Calculated properties

crystal	space group	case	theory	remark	result	measured
MgCo4Ga3 (11-20) surface	R-3m	4.0 Å slab	HISS	-	density of electronic states g(E) within roughly 0.2 eV on either side of the Fermi level 0.231 states/eV per atom; spin polarization P close to the Fermi level 14.19 %; maximum local spin moment 1.991 μ_B	-
Ni6AuCu2Sn3	I4/mmm	neutral Sn-on-Cu antisite, 24-atom cell, from the pure elements	r²SCAN	-	defect formation energy 0.92 eV	-
Cs2PaF7 (001) surface	C2/c	10.4 Å slab	HISS	-	calculated smallest valence-to-conduction band gap at the same k-point 7.386 eV	-
Sr2SnO4	P42/ncm	-	r2SCAN+rVV10	-	E_f -2.72 eV atom⁻¹	-
Hf3Si2	P4/mbm	point defect As_Si, substitution level 1/12	OFR2	-	density of electronic states g(E) within roughly 0.4 eV on either side of the Fermi level 0.638 states/eV per atom	-
Y3Co2Ni	P4/mmm	(110) surface, 4.7 Å film	GGA-PBEsol	-	E_vac − EF 2.79 eV	-
MgWRh2	P4/mmm	-	LDA	-	V/N 14.2 A^3/atom	-
LaPt2Ge (100) surface	Pnma	11.4 Å slab	optB88-vdW	doubtful: it includes the strain energy of another functional's geometry	surface energy per unit area 1.49 J/m²	-
ordered AgAlS0.5Te1.5	C2	-	LAK	-	calculated widest DOS gap near the Fermi level EF 1.955 eV; calculated gap between the highest occupied and lowest unoccupied levels 1.955 eV	-
Ga2AlAsS3	Cm	-	MACE-MPA-0 (machine-learned potential)	-	V/N 23.3 A^3/atom	-
ordered Si3.5Ge1.5C2	P1	neutral point defect Li_i, simulation box of 28 atoms	HSE06	-	density of electronic states g(E) within roughly 0.4 eV on either side of the Fermi level 0.099 states/eV per atom	-
ordered In0.5Al2.5N2P	Cm	neutral point defect V_Al (site 5 of 5), 36-atom supercell, elemental reference states	r²SCAN	-	defect formation energy 3.20 eV	-
Sr4YSe5	I4/m	neutral point defect Sr_i, 30-atom supercell, elemental reference states	GGA-PBEsol	-	defect formation energy 4.42 eV	-
Ca4Mg (001) surface	P-42_1c	7.7 Å slab	GGA-PBEsol	-	surface energy per unit area 0.62 J/m²	-
MgTi2Ir2	-	thin film exposing the (101) face, thickness: approx. 11 Å, indexing: ordered cell, substitution: Rh for outermost Ir	GGA-PBEsol	-	E_vac − EF 3.77 eV	-
BaCuSF	P4/nmm	(100) surface, 12.1 Å film	HSE06	-	surface energy per unit area 0.46 J/m²	-
BaFeAl3	Pm-3m	neutral point defect Al_Fe, simulation box of 35 atoms	HSE12s	-	density of electronic states g(E) within roughly 0.4 eV on either side of the Fermi level 0.254 states/eV per atom	-
sodium tetraiodoaluminate (100) surface	I-4	14.3 Å slab	r2SCAN+rVV10	-	calculated smallest valence-to-conduction band gap at the same k-point 4.405 eV	-
NiCuIn4	-	thin film exposing the (101) face, approximately 7 Å thick, {111} in cubic notation, with aluminum replacing the outermost indium	rev-vdW-DF2	-	E_vac − EF 4.24 eV	-
Ba5GaSi2	Fmmm	La substituting for Ba (13-fold site), 1 in 20	MS0	-	density of electronic states g(E) within roughly 0.4 eV on either side of the Fermi level 0.768 states/eV per atom	-
NaCl-type tin monoselenide	-	-	r²SCAN	-	lattice parameter a 6.000 Å	a = 6.02 Å (halite, 298 K)
Cs2VOF5	I4mm	(100) surface, 9.3 Å film	optPBE-vdW	-	EA 5.15 eV	-
BaCaF2	R-3m	(10-10) surface, 6.3 Å film	HSEsol	-	E_vac − EF 2.43 eV	-
La2PdAu3Ge4	P-4m2	Al substituting for Ge (site 2 of 3), 1 in 16	r²SCAN	-	lattice parameter a 4.440 Å; unit cell dimension c 10.47 Å; average nearest-neighbor distance at the 4-coordinate dopant site 2.560 Å; change in average atomic volume -0.240 %	-